diaspore-type GaO(OH) by r2SCAN meta-GGA → bulk modulus B_0 141 GPa
LiHoPd6O8 (space group Pm-3) by r²SCAN+rVV10 → formation energy -1.3 eV/atom
Ca2Ta2O7 (space group Fd-3m) by derived from the RPA on formation and cohesion (on r²SCAN's orbitals) → formation energy per oxygen atom in the random phase approximation -5.12 eV
calcium indium fluoride CaInF5 (space group No. 15) by r2SCAN meta-GGA → magnetic moment 0.0 Bohr magnetons per atom